Simulation summary

HSE run on K2HfH4F2 (Amm2) (remark: doubtful: it includes the strain energy of another functional's geometry) finished: enthalpy of mixing ΔH_mix from the P-62m end members K2HfH6 and K2HfF6 = -2.837 meV/atom